Calculated properties

DFT (r2SCAN) run on Fr2B12H12 (Fm-3) finished: volume = 14.5 Å^3/atom
DFT (r2SCAN) run on trigonal UPdPbO6 (P-31c) finished: Pb 6s orbital occupancy per atom = 1.9, band center ε_6s − E_VBM of occupied Pb states = -5.37 eV, Pb 6p orbital occupancy per atom = 0.8, band center ε_6p − E_VBM of occupied Pb states = -3.44 eV, Pd 4d orbital occupancy per atom = 7.9, band center ε_4d − E_VBM of occupied Pd states = -4.06 eV